## film of ScAg on gallium nitride (000-1)
r2SCAN results
interfacial energy per unit area (γ_int): -0.31 J/m2

## film of zirconium disilicide on germanium(001)
r2SCAN results
interfacial energy per unit area (γ_int): 0.72 J/m2

## film of La5Si3 on zinc oxide (000-1)
r2SCAN results
interfacial energy per unit area (γ_int): -4.00 J/m2

## film of titanium digermanide on 4H-SiC(000-1)
r2SCAN results
interfacial energy per unit area (γ_int): 1.30 J/m2